* an O vacancy holding one H in amorphous InGaZnO4 of low density (5.53 g/cm³), mean over sites: HSE06 + transition-state theory with r2SCAN prefactors (remark: a learned potential made the glass; not checked against measurements) log10(rate/s⁻¹) at T = 100 °C, hydroxyl formation from H bound to metal, lowest-barrier hop, defect charge +1 -0.9, log10(rate/s⁻¹) at T = 250 °C, hydroxyl formation from H bound to metal, lowest-barrier hop, defect charge +1 3.1, log10(rate/s⁻¹) at T = 400 °C, hydroxyl formation from H bound to metal, lowest-barrier hop, defect charge +1 5.4